{"compound": "H-phase Ti2AlN", "method": "r2SCAN + Boltzmann transport", "remark": "this method missed its lab check", "ρa(673 K), phonon-limited [μΩ-cm]": 42.9, "ρph along the c axis at 673 K [μΩ-cm]": 65.0, "direction-averaged phonon-limited resistivity at 673 K [μΩ-cm]": 48.4}
{"compound": "CaCu2Ge2", "space_group": "I4/mmm", "method": "RPBE + Boltzmann transport", "remark": "the same calculation in r2SCAN missed its lab check", "ρa(673 K), phonon-limited [μΩ-cm]": 33.8, "ρph along the c axis at 673 K [μΩ-cm]": 18.0, "direction-averaged phonon-limited resistivity at 673 K [μΩ-cm]": 26.2}
{"compound": "RhTe (rhodium telluride)", "space_group": "#194", "method": "PBEsol + Boltzmann transport", "remark": "the same calculation in r2SCAN missed its lab check", "ρa(673 K), phonon-limited [μΩ-cm]": 53.8, "ρph along the c axis at 673 K [μΩ-cm]": 46.8, "direction-averaged phonon-limited resistivity at 673 K [μΩ-cm]": 51.2}
{"compound": "LuPdIn", "space_group": "P-62m", "method": "r2SCAN+SOC + Boltzmann transport", "remark": "the same calculation in r2SCAN missed its lab check", "ρa(673 K), phonon-limited [μΩ-cm]": 121, "ρph along the c axis at 673 K [μΩ-cm]": 57.1, "direction-averaged phonon-limited resistivity at 673 K [μΩ-cm]": 88.1}
{"compound": "intermetallic SrAu5", "space_group": "#191", "method": "RPBE + Boltzmann transport", "remark": "the same calculation in r2SCAN missed its lab check", "ρa(673 K), phonon-limited [μΩ-cm]": 54.1, "ρph along the c axis at 673 K [μΩ-cm]": 21.1, "direction-averaged phonon-limited resistivity at 673 K [μΩ-cm]": 35.5}
{"compound": "Al6Re", "space_group": "Cmcm", "method": "RPBE + Boltzmann transport", "remark": "the same calculation in r2SCAN missed its lab check", "ρa(673 K), phonon-limited [μΩ-cm]": 221, "ρph along the b axis at 673 K [μΩ-cm]": 100, "ρph along the c axis at 673 K [μΩ-cm]": 110, "direction-averaged phonon-limited resistivity at 673 K [μΩ-cm]": 127}
{"compound": "LuNi2Si2 (lutetium nickel silicide)", "space_group": "#139", "method": "r2SCAN + Boltzmann transport", "remark": "this method missed its lab check", "ρa(673 K), phonon-limited [μΩ-cm]": 45.8, "ρph along the c axis at 673 K [μΩ-cm]": 25.6, "direction-averaged phonon-limited resistivity at 673 K [μΩ-cm]": 36.3}
{"compound": "intermetallic CaCu5", "space_group": "#191", "method": "PBEsol + Boltzmann transport", "remark": "the same calculation in r2SCAN missed its lab check", "ρa(673 K), phonon-limited [μΩ-cm]": 15.6, "ρph along the c axis at 673 K [μΩ-cm]": 8.89, "direction-averaged phonon-limited resistivity at 673 K [μΩ-cm]": 12.5}
{"compound": "intermetallic LuCd2", "space_group": "#191", "method": "PBEsol + Boltzmann transport", "remark": "the same calculation in r2SCAN missed its lab check; the phonons aren't converged; the lattice has imaginary phonons at 295 K in one or more functionals", "ρa(673 K), phonon-limited [μΩ-cm]": 40.7, "ρph along the c axis at 673 K [μΩ-cm]": 30.1, "direction-averaged phonon-limited resistivity at 673 K [μΩ-cm]": 36.4}
{"compound": "intermetallic Al5W", "space_group": "#182", "method": "PBEsol + Boltzmann transport", "remark": "the same calculation in r2SCAN missed its lab check", "ρa(673 K), phonon-limited [μΩ-cm]": 24.7, "ρph along the c axis at 673 K [μΩ-cm]": 37.5, "direction-averaged phonon-limited resistivity at 673 K [μΩ-cm]": 27.8}
{"compound": "Mg2Rh", "space_group": "I4/mmm", "method": "PBEsol + Boltzmann transport", "remark": "the same calculation in r2SCAN missed its lab check", "ρa(673 K), phonon-limited [μΩ-cm]": 16.5, "ρph along the c axis at 673 K [μΩ-cm]": 12.2, "direction-averaged phonon-limited resistivity at 673 K [μΩ-cm]": 14.8}
{"compound": "W2CoB2 (tungsten cobalt boride)", "space_group": "#71", "method": "PBEsol + Boltzmann transport", "remark": "the same calculation in r2SCAN missed its lab check", "ρa(673 K), phonon-limited [μΩ-cm]": 45.8, "ρph along the b axis at 673 K [μΩ-cm]": 33.6, "ρph along the c axis at 673 K [μΩ-cm]": 60.7, "direction-averaged phonon-limited resistivity at 673 K [μΩ-cm]": 44.1}
{"compound": "intermetallic LaPt", "space_group": "#63", "method": "r2SCAN + Boltzmann transport", "remark": "this method missed its lab check", "ρa(673 K), phonon-limited [μΩ-cm]": 45.3, "ρph along the b axis at 673 K [μΩ-cm]": 58.7, "ρph along the c axis at 673 K [μΩ-cm]": 32.8, "direction-averaged phonon-limited resistivity at 673 K [μΩ-cm]": 43.1}
{"compound": "Li5Ni3N3 (lithium nickel nitride)", "space_group": "#189", "method": "RPBE + Boltzmann transport", "remark": "the same calculation in r2SCAN missed its lab check", "ρa(673 K), phonon-limited [μΩ-cm]": 162, "ρph along the c axis at 673 K [μΩ-cm]": 2.89, "direction-averaged phonon-limited resistivity at 673 K [μΩ-cm]": 8.37}
{"compound": "ScGe", "space_group": "Cmcm", "method": "PBEsol + Boltzmann transport", "remark": "the same calculation in r2SCAN missed its lab check", "ρa(673 K), phonon-limited [μΩ-cm]": 133, "ρph along the b axis at 673 K [μΩ-cm]": 72.1, "ρph along the c axis at 673 K [μΩ-cm]": 24.0, "direction-averaged phonon-limited resistivity at 673 K [μΩ-cm]": 47.6}
{"compound": "4H-Ag", "method": "RPBE + Boltzmann transport", "ρa(673 K), phonon-limited [μΩ-cm]": 5.41, "ρph along the c axis at 673 K [μΩ-cm]": 5.27, "direction-averaged phonon-limited resistivity at 673 K [μΩ-cm]": 5.36}
{"compound": "NiAs-type IrSn", "space_group": "P63/mmc", "method": "RPBE + Boltzmann transport", "remark": "the same calculation in r2SCAN missed its lab check", "ρa(673 K), phonon-limited [μΩ-cm]": 20.1, "ρph along the c axis at 673 K [μΩ-cm]": 43.5, "direction-averaged phonon-limited resistivity at 673 K [μΩ-cm]": 24.5}
{"compound": "Nb2AlC MAX phase", "method": "r2SCAN + Boltzmann transport", "remark": "this method missed its lab check", "ρa(673 K), phonon-limited [μΩ-cm]": 31.1, "ρph along the c axis at 673 K [μΩ-cm]": 153, "direction-averaged phonon-limited resistivity at 673 K [μΩ-cm]": 42.3}
{"compound": "LuPd2Si2 (lutetium palladium silicide)", "space_group": "#139", "method": "r2SCAN + Boltzmann transport", "remark": "this method missed its lab check", "ρa(673 K), phonon-limited [μΩ-cm]": 53.0, "ρph along the c axis at 673 K [μΩ-cm]": 22.9, "direction-averaged phonon-limited resistivity at 673 K [μΩ-cm]": 36.9}
{"compound": "B19 AuCd", "space_group": "Pmma", "method": "PBEsol + Boltzmann transport", "remark": "the same calculation in r2SCAN missed its lab check", "ρa(673 K), phonon-limited [μΩ-cm]": 12.1, "ρph along the b axis at 673 K [μΩ-cm]": 14.9, "ρph along the c axis at 673 K [μΩ-cm]": 14.7, "direction-averaged phonon-limited resistivity at 673 K [μΩ-cm]": 13.8}
{"compound": "intermetallic MgAl2", "space_group": "#141", "method": "r2SCAN + Boltzmann transport", "remark": "this method missed its lab check", "ρa(673 K), phonon-limited [μΩ-cm]": 13.2, "ρph along the c axis at 673 K [μΩ-cm]": 15.8, "direction-averaged phonon-limited resistivity at 673 K [μΩ-cm]": 14.0}
{"compound": "Heusler Ni2TaAl", "method": "r2SCAN+SOC + Boltzmann transport", "remark": "the same calculation in r2SCAN missed its lab check; the lattice has imaginary phonons at 295 K in one or more functionals; the mean free path is too short for Boltzmann transport to be reliable", "resistivity due to electron-phonon scattering at 673 K [μΩ-cm]": 146}
{"compound": "C14 ScOs2", "method": "RPBE + Boltzmann transport", "remark": "the same calculation in r2SCAN missed its lab check; the mean free path is too short for Boltzmann transport to be reliable", "ρa(673 K), phonon-limited [μΩ-cm]": 236, "ρph along the c axis at 673 K [μΩ-cm]": 86.7, "direction-averaged phonon-limited resistivity at 673 K [μΩ-cm]": 150}
{"compound": "CaPd2P2 (calcium palladium phosphide)", "space_group": "#139", "method": "RPBE + Boltzmann transport", "remark": "the same calculation in r2SCAN missed its lab check", "ρa(673 K), phonon-limited [μΩ-cm]": 78.7, "ρph along the c axis at 673 K [μΩ-cm]": 30.6, "direction-averaged phonon-limited resistivity at 673 K [μΩ-cm]": 51.6}